According to r2SCAN, NbAu3 (#123) has an absorption cross section per unit volume of a small sphere in water from 400 to 700 nm of 18 μm²/μm³ and an absorption cross section per unit volume of a small sphere in water from 700 to 1350 nm of 4.2 μm²/μm³.
At the r2SCAN shifted to the HSE06 gap level, TlPb2InF8 (#10) shows a refractive index n at 30° from [100] (λ = 589 nm) of 1.78, a RI at 589 nm (along b) of 1.82 and a refractive index (589 nm, 37° from c) of 1.82.
At the r2SCAN+rVV10 level, SrCa2N (#166) shows an absolute value of eQV_zz/h at the calcium nucleus of 1.09 MHz, a highest Ca NQR frequency of 0.234 MHz, an electric field gradient (EFG) Vzz at nitrogen nuclei of 1.32 ×10²¹ V/m², an EFG asymmetry parameter η at the N site of 0.00, an absolute value of eQV_zz/h at the nitrogen nucleus of 0.652 MHz and a highest N NQR frequency of 0.489 MHz.
According to r2SCAN shifted to the HSE06 gap, Cs3(AsF6)F (#127) has a theoretical blueshift of the absorption onset from the bandgap of 0.08 eV, a direct optical absorption onset E_onset at 10 μm⁻¹ of 1.91 eV, an α_dir(589 nm) of 0.00 per μm and an ideal solar cell efficiency for a 0.5 μm thick absorber with direct absorption only of 2.7 %.